Within DFT-PBEsol, Na<sub>2</sub>SiSeO<sub>6</sub> (R3, No. 146) ((11-20) biaxial strain, ε<sub>∥</sub> = +2.25%, ε<sub>⊥</sub> = 0) (remark: without LO-TO splitting) is found to have a top zone-centre optical mode of 739 cm-1.